r2SCAN+rVV10 predicts that La/Ta-codoped Hf<sub>0.5</sub>Zr<sub>0.5</sub>O<sub>2</sub> in the antipolar Pbca phase, 6.25 cation% La and 6.25 cation% Ta (clamped to the polar phase's (001) plane at -2% biaxial strain, in its own lowest orientation, one quasi-random Hf14Zr14La2Ta2O64 cell) (remark: not checked against measurements) has an energy difference from the polar Pca2_1 film, E − E<sub>film</sub>(Pca2_1) of -45.3 meV per formula unit.